Simulation summary

Ca2HgZn3O6 (P3m1)
functional: LDA
formation energy per atom: -1.91 eV atom⁻¹

MgHg6Se6Te (R3m)
functional: r²SCAN+rVV10
remark: doubtful: it includes the strain energy of another functional's geometry
formation energy per atom: -0.34 eV atom⁻¹

CdS₅Sn₄ (R-3m)
functional: r2SCAN
formation energy per atom: -0.47 eV atom⁻¹

CaIn₂Se₄ (I422)
functional: PET-OMAD-S (machine-learned potential)
formation energy per atom: -0.88 eV atom⁻¹

Ga₄In₂PSb₅ (P3m1)
functional: r²SCAN+SOC
formation energy per atom: -0.23 eV atom⁻¹

Rh3Al5 (P-6m2)
functional: rSCAN
formation energy per atom: -0.62 eV atom⁻¹

ordered HfGa₀.₅Al₁.₅ (R-3m)
functional: PET-OMAD-S (machine-learned potential)
formation energy per atom: -0.45 eV atom⁻¹

GaIn₃N₆Sc₂ (C2/m)
functional: vdW-DF-cx
remark: doubtful: it includes the strain energy of another functional's geometry
formation energy per atom: -0.65 eV atom⁻¹

AlLaPd₂ (R-3m)
functional: mBEEF
formation energy per atom: -1.00 eV atom⁻¹

O₄Zn₂Zr (Imma)
functional: vdW-DF
formation energy per atom: -2.56 eV atom⁻¹

Cd₂S₂Se₂Sn (Fmm2)
functional: r2SCAN
formation energy per atom: -0.63 eV atom⁻¹

NbTa₂W₃ (Amm2)
functional: HSE06
remark: doubtful: it includes the strain energy of another functional's geometry
formation energy per atom: -0.06 eV atom⁻¹